Simulation summary

- Sr$_2$La$_3$PaN$_6$ (No. 12): r²SCAN atomic volume 18.1 Å^3/atom